At the HSE06 ΔSCF on r²SCAN geometries level, an O atom (neighbours Ga at 1.86 Å (which has 4 O), Zn at 1.94 Å (4 O), Zn at 2.06 Å (4 O), Zn at 2.09 Å (5 O); 2.32 Å from the defect) at an O vacancy (charge +2; the missing O was bonded to 1 In and 3 Zn; nearest metals Zn at 2.1 Å, In at 2.2 Å, Zn at 2.7 Å, Zn at 2.8 Å and Ga at 3.3 Å) in low-density amorphous InGaZnO4 (5.53 g/cm³) (remark: not checked against measurements; a learned potential made the glass; without the cell's charged background, about 0.2 eV higher per unit of positive charge) shows an O 1s core-level binding energy shift relative to the O average in the defect-free film of 0.90 eV.